| crystal | symmetry | case | method | remark | result |
|---|---|---|---|---|---|
| amorphous multicomponent oxide with In, Ga and Zn cations in a mole ratio of 3:2:1 | - | In atom (with a share of the trapped electrons; neighbours O at 2.19, 2.25, 2.27 and 2.27 Å; nearest metal In at 2.98 Å; 2.76 Å from the defect) at interstitial H (charge -1; as a hydroxyl; nearest metals Ga at 2.5 Å, Ga at 2.6 Å, Ga at 2.6 Å, In at 2.8 Å and In at 2.8 Å) | r2SCAN | such values missed their lab check, which had only other elements; a learned potential made the glass; it may ionize in a larger cell; metals trap two of the electrons, and in HSE06 such forms are almost never as stable as charge +1; includes a lasting rearrangement of the glass; the sign means little, as η is near 1 | ¹¹⁵In NMR quadrupolar coupling parameter C_Q 132 MHz; η (EFG) 0.93 |
| amorphous In-Ga mixed oxide with a molar In-to-Ga ratio of 2:1 | - | In atom (bonded to 5 O; 2.54 Å from the defect) at interstitial H (charge -1; as a hydroxyl; nearest metals In at 2.5 Å, In at 2.6 Å, In at 2.7 Å, Ga at 2.8 Å and Ga at 3.1 Å) | LAK on r2SCAN geometries | such values missed their lab check, which had only other elements; a learned potential made the glass; metals trap two of the electrons, and in HSE06 such forms are almost never as stable as charge +1; includes a lasting rearrangement of the glass | ¹¹⁵In NMR quadrupolar coupling parameter C_Q -253 MHz |
| the reaction CH3CH(CH3)NCH* → CH3C(CH3)NCH* + H* on Al-terminated NiAl(100) | - | - | RPBE//rev-vdW-DF2 | - | forward activation barrier from the adsorbed reactant 1.08 eV |
| a shorted capacitor of polar (Pca21) Hf0.5Zr0.5O2 (001) between Ta-ended TaN(111) electrodes | - | 8 cation planes thick, ordered alloy, rock-salt TaN strained to fit the film, abrupt single-domain model, polarization counted from cubic fluorite, with 1/2 O removed and 1/2 N added for each outermost cation at its top interface, polarized away from the top interface | LDA on r2SCAN+rVV10 geometries | not checked against measurements; an electrode reconstructed; an electrode reconstructed in the reference capacitor | ΔΦBn (top interface, vs. stoichiometric interface) 0.33 eV |
| hydroxylated monoclinic HfO2(-111), with 2.3 terminal OH and 2.3 bridging OH per nm² | - | band of the Hf-O stretch of OH bonded to Hf (mixed with the motion of the slab's own bonds; torsion of OH bonded to Hf; one mode per cell) at the reacting site before the step O-H* + ZrCl4 → O-ZrCl3* + HCl, 1.3 nm² cell | r2SCAN+rVV10 | less sure, as it couples to atoms that were held | contribution of the assigned motion to the band 54 % |
| amorphous Ga-Zn mixed oxide with a molar Ga-to-Zn ratio of 5:1 | - | O atom (bonded to 2 Ga and 1 Zn; 2.54 Å from the defect) at interstitial H (charge -1; as H on metal; nearest metals Zn at 1.7 Å, Ga at 1.7 Å, Zn at 2.8 Å, Ga at 3.1 Å and Ga at 3.1 Å) | r2SCAN | not checked against measurements; a learned potential made the glass; usually not the lowest form at this charge; without the cell's charged background, about 0.2 eV higher per unit of positive charge; with the core hole its sign may differ | initial-state O 1s core-level shift (CLS) from the mean O binding energy in the defect-free film -0.02 eV; initial-state ΔBE(O 1s) vs. the same atom without the defect -0.27 eV |
| nickel | Fm3̄m | I at an interstitial site, ferromagnetic, other low-energy site, I kicks out a host Ni atom and occupies its site, I coordinated by 13 Ni, host Ni displaced off lattice sites, 0.00 Å from the nearest ideal Ni site | RPBE | rough, from a coarse k-mesh | Ω_rel 32.6 Å³ |
| 4H-SiC slab with SiO₂-covered polar surfaces | - | C atom (bonded to 1 H at 1.09 Å and 3 Si at 1.86 to 1.87 Å; bonded to the added H; 3.9 Å into the 4H-SiC from the interface at the Si face (0001) of 4H-SiC) at a Si vacancy with added 3 H (charge -1; 3.4 Å into the 4H-SiC from the interface at the Si face (0001) of 4H-SiC) in a stack | HSE06 | one small model of the interface | q_IAO(C) in the ground state -0.99 e |
| H₂O* → OH* + H* step on an Ir(111) slab with 2.5 Me-amd per nm² already adsorbed | - | 1.61 nm² cell, Me-amd: N,N'-dimethylacetamidinate | rev-vdW-DF2 | - | TS O···H distance (bond cleavage) 1.41 Å; imaginary frequency of the transition state (magnitude, rigid slab) 1081 cm⁻¹; q_Bader(ads) at the TS -0.25 e; E_ZPE(TS) − E_ZPE(IS) -0.14 eV |
| monoclinic zirconia | P2₁/c | Cl incorporated on the O sublattice, oxygen site having 3 zirconium neighbours, mean distance 2.09 Å, excess of spin-up over spin-down worth 0 μB at charge +1 and 1 μB at charge 0 | HSE06 | from an extrapolated curve; such barriers missed their lab check, and real ones can be far lower | Eb,n (classical, CC diagram, q = +1 before capture) 0.04 eV; Marcus electron-capture barrier, q = +1 0.05 eV |
| InGaZnO₄ quenched into the amorphous state at 3 K ps⁻¹ | - | H atom (neighbours Zn at 1.74 Å (which has 3 O), In at 1.88 Å (4 O); nearest O at 2.88 and 2.92 Å) at an O vacancy holding one H (charge +1; as H on metal; the missing O was bonded to 1 In, 1 Ga and 1 Zn; nearest metals Zn at 1.8 Å, In at 2.0 Å, Ga at 2.5 Å, Ga at 3.3 Å and In at 3.7 Å) | HSE06 on r2SCAN geometries | such values missed their lab check, which had only other elements; a learned potential made the glass | C_Q(²H) 0.076 MHz; η (EFG) 0.01 |
| ordered AlSb₀.₅As₀.₅ | P4̄m2 | Li incorporated on the Al sublattice, chemically ordered alloy | HSE06 | a further charge may be stable | maximum stable charge state, q_max 0.00 e; lowest stable charge state -2 e |
| platinum dialuminide | Fm3̄m | vacancy-assisted Ca migration, on the Al sublattice, in a pair with one Al vacancy | r2SCAN | not checked against measurements | solute–vacancy binding enthalpy at 0 K (positive when the pair is bound) 0.80 eV |
| diplatinum silicide | I4/mmm | fully relaxed (011)[111̄] shear deformation | r2SCAN | - | lowest vibrational frequency of a small supercell strained 5.2% in shear (rigid translations removed, imaginary shown as negative) 2.30 THz |
| clean (101̄0)-oriented AlN surface | - | N atom (bonded to 2 C and Si, and to Al of the surface) of intact adsorbed SiH3(NMe2), surface coverage 1.08 nm⁻² | HSE06 ΔSCF on r2SCAN+rVV10 geometries | not checked against measurements; at best metastable, as a reacted form is lower | core-level N 1s binding-energy shift (relative to N bonded to 2 C and Si in gaseous SiH3(NMe2)) -0.40 eV |
| alpha-alumina | - | defect pair of Zn incorporated on the Al sublattice and Zr incorporated on the Al sublattice, charge +1, spin 1/2, about C1 symmetry, nucleus: Zr with 6 O at 1.96 to 2.19 Å, part of the defect, 4.28 Å from the atom with the most spin | r2SCAN on HSE06 geometries | the isotropic part is numerically unsure by about 3 MHz; the isotropic part lacks core polarization; in a test radical the isotropic part was over 25% off the all-electron value | ⁹¹Zr isotropic hyperfine coupling constant 0.27 MHz |
| trimolybdenum silicide | Pm3̄n | Ge impurity, chemical potentials bounded by the elemental phases or spontaneous vacancy formation, competing compounds not considered | PBEsol on r2SCAN geometries | the same calculation in r2SCAN missed its lab check; this route is in doubt | equilibrium activation energy for diffusion by the Mo vacancy mechanism, relative to its most stable site (Mo-rich limit) 6.68 eV; equilibrium Ea for Mo-vacancy-assisted diffusion from the ground-state site, Si-rich 4.22 eV |
| one incorporated water molecule, molecular or as an OH pair, in amorphous Ga-Zn-O with atomic ratio Ga:Zn = 2:1 | - | mean over sites beside voids | HSE06 | a learned potential made the glass; not checked against measurements, and a related check on crystals missed | reaction energy for dissociation of the molecule into two hydroxyls -0.23 eV |
| gaseous AsH(OiPr)2 | - | name: diisopropoxyarsine | ωB97X-D3(BJ) | - | zero-point vibrational energy (ZPVE) 5.636 eV |
| amorphous HfSiO4 | - | reaction Si-O + HBr → Si-Br + H-O of one molecule with one Si-O bond, at one 1.61 Å bond picked for a low transition state, with the attacked Si bonded to 4 O, and the leaving O to 1 Si and 1 Hf at an angle of 109° to the bond | r2SCAN on r2SCAN+rVV10 geometries | barely checked against measurements; a learned potential made the glass; other bonds change too; probably about 0.2 eV too low, to judge by coupled cluster on molecules; the search is unsure in glasses with a metal; the molecule is no longer intact at the start; the attacked bond doesn't fully break; a higher saddle may lie on the way | Ea (from the molecule's lowest state next to the bond) 0.55 eV |
| aqueous-phase rupture of the Si–H bond of Si(OH)₃-H by the OH⁻ anion, with the N(CH₃)₄⁺ cation | - | associative reaction path, 1 M etchant as a preformed complex, 3 added explicit waters | r2SCAN-D4/SMD//B3LYP-D4 | this method missed its lab check; B3LYP-D4 and ωB97M-V disagree, so the saddle may be misplaced | ΔG‡ at 25 °C (maximum rise in G from the reactants or any prior minimum) 54.9 kJ mol⁻¹; log10 of the Eyring rate constant per bond (s⁻¹) at 25 °C and 1 M preassociated etchant 3.2 |
| boron nitride | F4̄3m | Ni diffusing interstitially, path: the lowest for long-range travel, charge +2 | r2SCAN | a rival form or path lies close; not checked against measurements | activation volume for migration (positive when the barrier increases with pressure) 1.7 Å³; biaxial strain sensitivity of the activation energy for migration, (001) plane, tension positive, signed minimum over orientations -121 meV/%; rate of change of the diffusion barrier with equibiaxial tensile strain in the (001) plane, highest value over orientations -36 meV/%; minimum strain derivative of the migration barrier over orientations, uniaxial stress along [110] (tensile strain positive) -173 meV/%; maximum strain derivative of the migration barrier over orientations, uniaxial stress along [110] (tensile strain positive) 137 meV/% |
| AlH3(N(CH3)3) adsorbed on Al/Co-terminated CoAl(110) precovered with 3.3 CH2CHCH2 per nm² | - | 0.91 nm² cell | RPBE//rev-vdW-DF2 | the same calculation in rev-vdW-DF2 missed its lab check on clean surfaces; it may split as it lands | change in adsorbate binding energy from the clean surface (positive = weakened, negative = strengthened) 1.16 eV |
| elementary step H₂O* → OH* + H* on the Si termination of tetragonal WSi₂(112) at 14.5 nm⁻² O precoverage | - | slab area 1.24 × 10⁻¹⁴ cm² per cell | optB88-vdW//rev-vdW-DF2 | the same calculation in rev-vdW-DF2 missed its lab check on clean surfaces' barriers; the surface itself rearranges; the layer rearranges into a lower form than its reference; the layer rearranges into a higher form than its reference, and a lower one may exist; the layer has a lower arrangement that the search missed; may include a further rebuilding of the surface; only an estimate, as no saddle converged | reverse reaction barrier with respect to separately adsorbed products 2.60 eV |
| SiH₃CH₃(ads) → SiH₂CH₃(ads) + H(ads) on iPr-amd-precovered (1.3 nm⁻²) Ni/Si-terminated NiSi(111) | - | 1.54 nm² cell, iPr-amd: N,N'-diisopropylacetamidinate | RPBE//rev-vdW-DF2 | only an estimate, as no saddle converged | reverse reaction barrier with respect to separately adsorbed products 1.47 eV; apparent activation energy relative to the gas-phase reactant 1.09 eV |
| perovskite SrHfO₃ with 1 La_Sr and 1 Li_Sr substitutions in 8 formula units | - | unstressed, most stable arrangement identified, Pm space group, pseudo-cubic notation with a ≤ b ≤ c | PBEsol | not checked against measurements | lattice parameter a 4.054 Å; unit-cell edge length b 4.059 Å; c-axis lattice constant 4.060 Å; cell volume per formula unit 66.80 Å³; mean metal–anion–metal bridging angle between octahedra 154.3 degrees; maximum lattice angle deviation from 90° 0.8 degrees |
| bare Si0.5Ge0.5(100), with buckled dimers (p(2×2)) | - | Ti atom (in Cl3Ti; bonded to 3 Cl, and to 2 Ge and 2 Si of the surface) of reacted TiCl4 (split into Cl3Ti (on Ge and Si) and Cl (on Si)), coverage 0.82 per nm² | r2SCAN ΔSCF on r2SCAN+rVV10 geometries | its lab check passed, but had no case like this; one random arrangement of the alloy; its calibration, in a metal, may not carry over; other products may be lower; less sure, as electrons probably drifted into a level that the hole pulls down; less sure for a transition metal in a compound | Ti 2p3/2 binding energy (referenced to the vacuum level of the adsorbate-free surface, calibrated to one measured line) 460.64 eV |
| diffusion of the pair of substitutional C and a vacancy on Si sites along the coincidence interface of C54 TiSi2(001) with Si-terminated 3C-SiC(111) | - | matched at 3:7 surface cells, rotated by 10.7°, SiC strained by 1.6% and 1%, with a the shortest axis and c the longest | PBEsol | the same calculation in r2SCAN missed its lab check; an idealized interface | migration barrier Em, [110] direction 1.79 eV; migration barrier in the plane, perpendicular to [110] 1.79 eV; minimum migration barrier over directions, relative to the bulk value 0.57 eV; migration barrier in the easiest direction minus the bulk's, plus the segregation energy -2.28 eV |
| clean rutile SnO₂ (110) surface | - | ordered monolayer of the thiol C6HF5S (R-SH → RS* + H*, R = pentafluorophenyl, H* on a surface anion), coverage 3.11 molecules nm⁻², 2 per surface cell | BEEF-vdW on rev-vdW-DF2 geometries | this kind of calculation missed its lab check; sensitive to the slab's thickness; such changes were mostly too negative | vacuum level shift ΔE_vac on coating, excluding band bending -0.11 eV |
| HfN | Fm-3m | in tension along [111], other stresses relaxed | r2SCAN | past the first instability in r2SCAN | shortest interatomic distance d(Hf–N) at the highest stress for pairs that were neighbours before straining 2.57 Å; max. Hf-N interatomic distance at max. stress (zero-strain neighbor list) 2.57 Å |
| Nb_Ge-doped rutile-type GeO₂ (P42/mnm) at 6.25% Ge-site occupancy (2.2×10^21 cm^-3) | - | neutral dopants on a regular lattice, r2SCAN cell of the dopant-free crystal, SOC off | LAK on r2SCAN geometries | not checked against measurements | rms electron–defect scattering matrix element of the dopant multiplied by supercell volume Ω, for q = 0.90 Å⁻¹ at 1.89 eV from the conduction band edge 48 eV Å³ |
| HCl adsorbed on Si-terminated CoSi2(111) precovered with 5.4 N per nm² | - | 1.12 nm² cell | rev-vdW-DF2 | the surface itself rearranges; the layer rearranges into a lower form than its reference; an adsorbed state may be short-lived; only a state on top of the layer, and a chemisorbed one may have been missed; may include a further rebuilding of the surface; the layer is metastable | q_Bader(ads) -0.08 e; adsorption-induced work function change 0.33 eV; highest unscaled harmonic adsorbate frequency ω_max 2511 cm⁻¹ |